DFT results

K3Ir9In3Sn8 in R-3m; r2SCAN+rVV10; crystal density 9.59 g/cc; formation energy ΔEcp relative to the most competing phases 82 meV atom⁻¹; energy of cohesion 4.84 eV/atom; density of states at the Fermi level 0.63 per eV per atom
Hf3TiPo2 in Pmma, #51; r2SCAN+D4; crystal density 10.81 g/cc; formation energy ΔEcp relative to the most competing phases 23 meV atom⁻¹; density of states at the Fermi level 0.49 per eV per atom
TlIn5Zr2(BO3)8 in R-3; r²SCAN; crystal density 5.23 g/cc; energy of cohesion 6.07 eV/atom
Co3S4 in Fd-3m, #227; r²SCAN; crystal density 4.81 g/cc; formation energy ΔEcp relative to the most competing phases -43 meV atom⁻¹; energy of cohesion 4.25 eV/atom [expt.: density 4.87 g/cm³ (spinel, X-ray density)]
TaW3B4 in Pmm2, #25; r²SCAN; crystal density 15.28 g/cc; formation energy ΔEcp relative to the most competing phases 11 meV atom⁻¹; energy of cohesion 7.56 eV/atom; density of states at the Fermi level 0.31 per eV per atom
LuRh2Pb in Fm-3m, #225; PBEsol; crystal density 13.75 g/cc; formation energy ΔEcp relative to the most competing phases -4 meV atom⁻¹; density of states at the Fermi level 1.22 per eV per atom
BaCaFeCu3As4 in Cmmm, #65; r²SCAN; crystal density 6.16 g/cc; formation energy ΔEcp relative to the most competing phases 19 meV atom⁻¹; energy of cohesion 3.82 eV/atom; density of states at the Fermi level 0.30 per eV per atom
Ni9Zn2Ga7 in P-31m, #162; r²SCAN; crystal density 8.92 g/cc; formation energy ΔEcp relative to the most competing phases 23 meV atom⁻¹; energy of cohesion 3.93 eV/atom; density of states at the Fermi level 0.46 per eV per atom
Y2Pd6B in R-3m, #166; r²SCAN; crystal density 9.42 g/cc; formation energy ΔEcp relative to the most competing phases -43 meV atom⁻¹; energy of cohesion 5.18 eV/atom; density of states at the Fermi level 0.34 per eV per atom
KTlBaPt2Ir4B7N7Te12 in P3, #143; r2SCAN+rVV10; crystal density 6.99 g/cc; energy of cohesion 5.28 eV/atom
Mg35Ir in P-6m2, #187; r²SCAN; crystal density 2.22 g/cc; formation energy ΔEcp relative to the most competing phases 21 meV atom⁻¹; energy of cohesion 1.89 eV/atom; density of states at the Fermi level 0.32 per eV per atom
Ti2SiN in P63/mmc, #194; r²SCAN; crystal density 4.68 g/cc; formation energy ΔEcp relative to the most competing phases 59 meV atom⁻¹; energy of cohesion 6.02 eV/atom; density of states at the Fermi level 0.32 per eV per atom